{"compound": "the reaction Mo(N(CH3)2)4* → Mo(N(CH3)2)3* + N(CH3)2* on Mo(110) precovered with 9.1 NH per nm²", "system": "1.75 nm² cell", "method": "optB88-vdW//rev-vdW-DF2", "remark": "the same calculation in rev-vdW-DF2 missed its lab check on clean surfaces' barriers; the barrier may be too high, as the path starts above the reactants' lowest state; the layer rearranges into a higher form than its reference, and a lower one may exist", "apparent activation barrier, referenced to the gas-phase reactant [eV]": -0.61, "change in transition-state energy from the clean surface, with both energies relative to the gas [eV]": 3.32}
{"compound": "reaction Ru(EtCp)(dmpd)* → Ru(cyclo[C(CHCH3)CHCHCHCH])(dmpd)* + H* on Ru(0001) precovered with 7.5 O per nm²", "system": "1.59 nm² cell, dmpd: 2,4-dimethylpentadienyl", "method": "r2SCAN+rVV10//rev-vdW-DF2", "remark": "the same calculation in rev-vdW-DF2 missed its lab check on clean surfaces' barriers; the barrier may be too high, as the path starts above the reactants' lowest state; any barrier to entering the layer is left out", "apparent activation barrier, referenced to the gas-phase reactant [eV]": -0.78}